According to HSEsol, W$_{7}$Co$_{6}$ (R$\bar{3}$m, No. 166) has a calculated band gap of 0.00 eV.